First-principles data

With MACE-MPA-0 (machine-learned potential), we obtain for Al in Im-3m a ΔE vs. FCC of 87.39 meV atom⁻¹.

With DFT (PBEsol), we obtain for orthorhombic MnPd2Ni in #25 (+5.4% [100]/[010] shear strain) a N(E) within ~0.2 eV of E_F of 1.183 states/eV per atom, a Fermi-surface average of v_F of 2.296 10⁵ m/s, a largest on-site spin moment of 3.482 μB, a strain-induced change in total energy of 12.44 meV atom⁻¹ and a shearing stress of 5.563 GPa.